Calculated properties

Task: estimate the PBEsol result for the (100) surface of WGeSi in C2/m (4.1 Å film).
Answer: surface energy 2.04 J/m²

Q: What does LDA give for the (110) surface of ZrTi2N3 in I4/mmm (8.8 Å film) (remark: doubtful: it includes the strain energy of another functional's geometry)?
A: The surface energy is 1.71 J/m².

Task: estimate the PBE result for the (100) surface of RuPtO4 in Cmmm (9.7 Å film).
Answer: surface energy 1.09 J/m²

Task: estimate the PBEsol+D3(BJ) result for the (11-20) surface of ZnSiN2 in P3m1 (9.1 Å film) (remark: doubtful: it includes the strain energy of another functional's geometry).
Answer: surface energy 1.71 J/m²

Task: estimate the r2SCAN result for the (10-10) surface of ZrVC2 in R-3m (5.4 Å film) (remark: doubtful: it includes the strain energy of another functional's geometry).
Answer: surface energy 3.19 J/m²

Q: What does PET-MAD-S 1.6 (machine-learned potential) give for HfTiSi4(010) surface in Amm2, No. 38 (7.2 Å thin film)?
A: The surface energy is 2.13 J/m².

Q: What does revPBE give for Ta2Co(101) surface in I4/mcm, No. 140 (3.9 Å thin film) (remark: doubtful: it includes the strain energy of another functional's geometry)?
A: The surface energy is 2.89 J/m².

Task: estimate the SevenNet-0 (machine-learned potential) result for CsCl-type MgY(110) surface (8.1 Å thin film).
Answer: surface energy 0.61 J/m²

Task: estimate the PBE result for Sc4AlInN6(010) surface in Cmmm, No. 65 (13.4 Å thin film).
Answer: surface energy 0.95 J/m²

Q: What does PBEsol give for hexagonal close-packed Ti(0001) surface (13.7 Å thin film)?
A: The surface energy is 2.17 J/m².
When Ti (P63/mmc) is measured, the mean surface energy is 1.7 J/m².

Task: estimate the PET-OMat-S (machine-learned potential) result for B20 RhGe(001) surface (4.8 Å thin film).
Answer: surface energy 1.07 J/m²

Q: What does vdW-DF-cx give for Zr2N(001) surface in P4_2/mnm, No. 136 (8.2 Å thin film) (remark: doubtful: it includes the strain energy of another functional's geometry)?
A: The surface energy is 2.58 J/m².

Q: What does PBE give for Fe2CoNi(110) surface in P4/mmm, No. 123 (4.1 Å thin film)?
A: The surface energy is 1.89 J/m².

Task: estimate the PBE result for hcp Ni(0001) surface in P6_3/mmc, No. 194 (8.2 Å thin film).
Answer: surface energy 1.85 J/m²
As measured, Ni (Fm-3m) has a mean surface energy of 2.28 J/m² (solid-vapor surface).

Q: What does PET-MAD-S 1.6 (machine-learned potential) give for the (010) surface of LiC in Immm (12.0 Å film)?
A: The surface energy is 0.95 J/m².

Task: estimate the PBE result for TaNbN(100) surface in P4/nmm, No. 129 (4.7 Å thin film).
Answer: surface energy 2.41 J/m²